DFT results

Compound	Symmetry	System	measured	Functional	Remark	Result
Fr2NbRbTe4	I-42m, #121	neutral rubidium antisite on the francium site (RbFr), supercell of 32 atoms	-	TASK	-	calculated largest gap near E_F 2.067 eV; calculated E_gap (HOMO-LUMO) 2.067 eV
Ga4P3As	Cc	-	GaP0.75As0.25 (alloy, F-43m): band gap 2.12 eV (300 K, indirect, single-crystal epitaxial film, optical measurement)	DFT-HSE06	-	calculated largest gap near E_F 1.959 eV; calculated E_gap (HOMO-LUMO) 1.959 eV
Se2Ti	-	film with its surfaces parallel to the (001) planes, ~8 Å thick	-	DFT-r2SCAN	-	calculated electronic band gap 0.00 eV
Cd4ZnTe5	I-4m2	neutral Cd vacancy (site 2 of 2), 30-atom cell, from the pure elements	-	DFT-PBEsol	-	E_f 2.54 eV
CrCuPt6	Fm-3m, #225	-	-	DFT-r2SCAN	-	unit cell dimension a 7.775 Å
InGa4Bi	F-43m	Tl substituting for Ga, 25% Tl	-	PBEsol+D3(BJ)	-	mean density of states in a window of roughly ±0.4 eV centred on E_F 0.454 states/eV per atom
(1 1 0)-oriented MoN2W2Zr surface	P4mm, #99	8.5 Å thin film	-	r2SCAN+rVV10	-	work function φ 4.00 eV
Ba2La4O2Sb3	I4/mmm, #139	-	-	DFT-PBEsol	-	mean density of states in a window of roughly ±0.4 eV centred on E_F 0.425 states/eV per atom; shear modulus (VRH average) 28.90 GPa; E_VRH 73.80 GPa; C11 103.5 GPa; C12 48.16 GPa; C13 28.22 GPa
(0 0 1)-oriented Ag2Cu5 surface	I4/mmm, #139	11.9 Å thin film	-	HSE12s	-	calculated electronic band gap 0.00 eV
ordered InSb2Te0.5Se3.5	Pm, #6	-	-	r2SCAN+D3(BJ)	doubtful: it includes the strain energy of another functional's geometry	heat of formation -0.32 eV per atom
ordered Pt4Zn0.5Cd2.5Al	Amm2, #38	-	-	r2SCAN+SOC	doubtful: it includes the strain energy of another functional's geometry	heat of formation -0.51 eV per atom
As2BaIr2	I4/mmm, #139	-	-	BEEF-vdW	-	calculated electronic band gap 0.00 eV